{"compound": "K3PrS3", "space_group": "R3c", "system": "gap: HSE06, wavelength: 589, thickness: 500", "method": "PBE with independent particles and HSE06's gap, at long wavelengths", "long-wavelength refractive index (IPA)": 2.10, "long-wavelength birefringence in the independent-particle approximation": 0.124}
{"compound": "Bi2AlTe2Br5", "space_group": "P-1", "system": "gap: HSE06, wavelength: 589, thickness: 500", "method": "r2SCAN+D4 with independent particles and HSE06's gap, at long wavelengths", "long-wavelength refractive index (IPA)": 2.64, "long-wavelength birefringence in the independent-particle approximation": 0.234}